crystal & space group & system & theory & remark & result \\
\hline
LiZn$_2$AlO$_4$ & I-42m & Pb substituting for Al (PbAl), 1 in 5 & PBE0 & - & computed energy separation between the highest filled and lowest empty states 1.640 eV; total spin moment per cell 1 Bohr magnetons; largest local spin magnetic moment μ$_{spin}$ 0.172 Bohr magnetons \\
RuGaF$_6$ & R-3 & - & M06 & - & computed energy separation between the highest filled and lowest empty states 3.459 eV; largest local spin magnetic moment μ$_{spin}$ 0.900 Bohr magnetons \\
ordered PbSe$_{0.75}$Te$_{0.25}$ & I4/mmm & neutral Te self-interstitial (Te$_{i}$), 32-atom cell & DFT-LDA & - & computed energy separation between the highest filled and lowest empty states 0.045 eV \\
LiNbO3-type zinc metatitanate & R3c & Zr substituting for Zn (ZrZn), 1 in 8 & r2SCAN meta-GGA & - & computed energy separation between the highest filled and lowest empty states 0.000 eV \\
Sr$_6$S$_5$Se & C2/m & Lu substituting for Sr (LuSr) (site 1 of 2), 1 in 24 & HSE06 hybrid DFT & - & computed energy separation between the highest filled and lowest empty states 0.000 eV \\
Al$_3$N$_2$P & Cm & neutral vacancy on the N sublattice (VN) (site 4 of 4), 36-atom cell & revPBE0 & - & computed energy separation between the highest filled and lowest empty states 1.022 eV; total spin moment per cell 1 Bohr magnetons; largest local spin magnetic moment μ$_{spin}$ 0.063 Bohr magnetons \\
In$_2$Ga$_3$Al$_2$Sb$_7$ & Imm2 & neutral vacancy on the Sb sublattice (VSb) (site 3 of 7), 28-atom cell & r2SCAN+rVV10 & - & computed energy separation between the highest filled and lowest empty states 0.000 eV \\
In$_3$Ga$_4$As$_7$ & P1 & neutral Ga on the In site (GaIn) (site 1 of 3), 28-atom cell & optB86b-vdW & - & computed energy separation between the highest filled and lowest empty states 0.055 eV \\
ordered Ga$_{0.5}$Al$_{0.5}$Sb & Pca2$_1$ & Sn substituting for Ga (SnGa), 1 in 8 & HSE06 hybrid DFT & - & computed energy separation between the highest filled and lowest empty states 0.000 eV \\
Sn$_3$Ge$_3$Si & Cm & - & HSE06 hybrid DFT & - & computed energy separation between the highest filled and lowest empty states 0.055 eV \\
SnSi2Ge3 & P-4m2 & neutral Ge vacancy (site 4 of 4), 24-atom cell & HSE06 hybrid DFT & - & computed energy separation between the highest filled and lowest empty states 0.000 eV \\
CuBC4N4 & P-43m & Bi substituting for C, 1 in 16 & HSE06 hybrid DFT & doubtful: the run may have ended in a false, metastable or unconverged electronic or spin state & computed energy separation between the highest filled and lowest empty states 0.000 eV; total spin moment per cell 0.000 Bohr magnetons; largest local spin magnetic moment μ$_{spin}$ 0.002 Bohr magnetons \\
Cd$_3$Hg$_3$SeTe$_5$ & P3m1 & Zn substituting for Hg (ZnHg) (next to 1 Se and 3 Te), 11.1% Zn & DFT (PBEsol) & - & computed energy separation between the highest filled and lowest empty states 0.000 eV \\
Ba$_2$AgO$_6$I & R-3 & Se substituting for I (SeI), 1 in 4 & DSH & - & computed energy separation between the highest filled and lowest empty states 0.000 eV; total spin moment per cell 1 Bohr magnetons; largest local spin magnetic moment μ$_{spin}$ 0.115 Bohr magnetons \\
HgZnSeTe & P-4m2 & - & AM05 & - & computed energy separation between the highest filled and lowest empty states 0.035 eV \\
LaNiO6At & P312 & - & HSE06 hybrid DFT & - & computed energy separation between the highest filled and lowest empty states 1.292 eV \\